Calculated properties

At the r²SCAN molecular dynamics level, the recoil ejection of Hf from the surface of amorphous HfO2 with 2 Br substituted for each O at 2.5 per nm², from the bare surface (kick along the outward normal to the Hf atom, which has 3 Hf-O and 4 Hf-Br bonds to the surface and lies 1.62 Å below the highest atom, 1.19 nm² cell at 0 K, one trajectory after a recoil of 12.24 eV, the departing fragment being the kicked atoms with any ligands that hung on them, less any that have broken away) (remark: may be off, as the trajectory didn't conserve energy well; a learned potential made the glass) shows a force pulling the departing fragment back at t = 15.48 fs of 6.59 eV/Å, a force pulling the departing fragment back at t = 32.93 fs of 7.81 eV/Å, a force pulling the departing fragment back at t = 53.93 fs of 5.10 eV/Å, a force pulling the departing fragment back at t = 86.93 fs of 2.72 eV/Å, a force pulling the departing fragment back at t = 143.93 fs of 1.92 eV/Å and a force pulling the departing fragment back at t = 275.92 fs of -1.98 eV/Å.
According to r²SCAN molecular dynamics, the recoil ejection of SiI from the surface of Si(111) with an on-top H monolayer (one per top Si) in which I replaces H at an areal density of 2.6 nm⁻² (kick along the outward normal to the group SiI as a whole, which has 3 Si-Si bonds to the surface and whose Si lies 2.48 Å below the highest atom, 1.15 nm² cell at 0 K, one trajectory after a recoil of 29.13 eV, the departing fragment being the kicked atoms with any ligands that hung on them, less any that have broken away) has a force pulling the departing fragment back at t = 65.32 fs of 1.75 eV/Å.
According to r²SCAN molecular dynamics, the recoil ejection of In from the surface of amorphous InGaZnO4 with 2 F substituted for each O at 7.7 per nm², from the bare surface (kick along the outward normal to the In atom, which has 2 In-O and 4 In-F bonds to the surface and lies 1.78 Å below the highest atom, 1.16 nm² cell at 0 K, one trajectory after a recoil of 8.822 eV, the departing fragment being the kicked atoms with any ligands that hung on them, less any that have broken away) (remark: may be off, as the trajectory didn't conserve energy well; a learned potential made the glass) has a force pulling the departing fragment back at t = 14.87 fs of 4.36 eV/Å, a force pulling the departing fragment back at t = 31.3 fs of 3.84 eV/Å, a force pulling the departing fragment back at t = 49.3 fs of 3.60 eV/Å, a force pulling the departing fragment back at t = 70.3 fs of 2.86 eV/Å, a force pulling the departing fragment back at t = 106.3 fs of 1.28 eV/Å and a force pulling the departing fragment back at t = 166.31 fs of -2.00 eV/Å.